Simulation summary

r2SCAN with half a core hole predicts that an O atom (neighbours Zn at 2.04 Å (which has 5 O), Zn at 2.06 Å (4 O), In at 2.07 Å (5 O), In at 2.10 Å (5 O)) in low-density a-InGaZnO4 (ρ = 5.53 g/cm³) (pristine, quenched model 3, 1 eV broadening, energies calibrated against the measured ZnO peak) (remark: not checked against measurements; a learned potential made the glass) has a peak cross-section of the O K-edge absorption (1st of 2 peaks) of 0.94 Mb and a peak cross-section of the O K-edge absorption (2nd of 2 peaks) of 1.02 Mb.